{"formula": "PbSTe", "case": "2D sheet", "xc": "RPBE", "mean density of states in a window of roughly ±0.2 eV centred on EF [states/eV per atom]": 1.034}
{"formula": "CdGaS2Cl", "sg": "P2/m", "xc": "DFT (PBE)", "remark": "doubtful", "harmonic average of the effective mass of holes over crystal directions [m₀]": 0.782}
{"formula": "YAl3O6", "sg": "C2/m", "xc": "DFT (PBE)", "minimum first-shell distance around Y [angstrom]": 2.231, "distance from yttrium to the furthest atom in its first coordination sphere [angstrom]": 2.377}
{"formula": "HfSnSe4", "sg": "Imma", "case": "on the lattice of HfSnS4", "xc": "PET-OMAD-S (machine-learned potential)", "remark": "without LO-TO splitting", "highest-frequency Γ mode without LO–TO splitting [cm-1]": 241}